DFT results

CH2C(O)CHCO adsorbed on Rh(100) was studied in optB88-vdW//rev-vdW-DF2 (remark: the same calculation in rev-vdW-DF2 missed its lab check), where its formation energy E_f with respect to gaseous CH4, H2O and H2 equals 3.44 eV.